Computed values

At the r2SCAN meta-GGA level, Na₄Np₃S₈Sc (space group R-3m) shows a net magnetic moment of 0.75 μB per atom.
At the r2SCAN meta-GGA level, Ti3Ga (space group Pm-3n) shows a net magnetic moment of 0.00 μB per atom.
At the r2SCAN meta-GGA level, TaNb2Mn8Al (space group P3m1) shows a net magnetic moment of 0.00 μB per atom.
At the r2SCAN+U level, magnesium manganite (MgMn₂O₄) (space group P1) shows a net magnetic moment of 0.79 μB per atom. Experimentally, MgMn2O4 (phase not stated) has a saturation moment per atom of 0.029 μB (4.2 K, approximate).
According to r2SCAN meta-GGA, Ba6RhPd2Ag (space group R3) has a net magnetic moment of 0.04 μB per atom.
According to r2SCAN+rVV10, Cl₂FNp (space group Cm) has a net magnetic moment of 1.00 μB per atom.
According to r2SCAN meta-GGA, SrAlAmO4 (space group I4mm) has a net magnetic moment of 0.00 μB per atom.
According to r2SCAN+U+rVV10, Rb3CuHg2Cl9 (space group C2/m) has a net magnetic moment of 0.00 μB per atom.
According to r2SCAN+U, CuO₁₄Po₂S₂Yb₂ (space group P-1) has a net magnetic moment of 0.00 μB per atom.
According to r2SCAN+rVV10, chromium disulfide (CrS₂) (space group R3m) has a net magnetic moment of 0.00 μB per atom.
At the r2SCAN meta-GGA level, Na2ThPuN4 (space group P2/m) shows a net magnetic moment of 0.00 μB per atom.
According to r2SCAN meta-GGA, Ba₂CoNPt (space group P4/mmm) has a net magnetic moment of 0.00 μB per atom.
At the r2SCAN+rVV10 level, CeI₆Sc₂ (space group C2/m) shows a net magnetic moment of 0.00 μB per atom.
At the r2SCAN+U level, CoF₄Na₂ (space group Pbam) shows a net magnetic moment of 0.00 μB per atom.
At the r2SCAN meta-GGA level, CeEuF₆ (space group Amm2) shows a net magnetic moment of 0.88 μB per atom.
At the r2SCAN+U+rVV10 level, Br₆Rb₂W (space group C2/m) shows a net magnetic moment of 0.00 μB per atom.
At the r2SCAN meta-GGA level, Al₂Ir₂Mn₃Ti (space group P-4m2) shows a net magnetic moment of 0.00 μB per atom.
According to r2SCAN meta-GGA, In₂NbTi₃ (space group P-3m1) has a net magnetic moment of 0.00 μB per atom.
At the r2SCAN+U level, C₂LiMnO₆ (space group P-1) shows a net magnetic moment of 0.00 μB per atom.
According to r2SCAN meta-GGA, AlFeNb (space group Amm2) has a net magnetic moment of 0.32 μB per atom.
According to r2SCAN meta-GGA, CoIrNi₄ (space group P-1) has a net magnetic moment of 0.98 μB per atom.
According to r2SCAN meta-GGA, PbRu2O6 (space group P-31m) has a net magnetic moment of 0.00 μB per atom.
According to r2SCAN meta-GGA, LaCe2Cu2Al7 (space group R-3m) has a net magnetic moment of 0.00 μB per atom.
According to r2SCAN meta-GGA, InNi₃ (space group Pmmn) has a net magnetic moment of 0.00 μB per atom.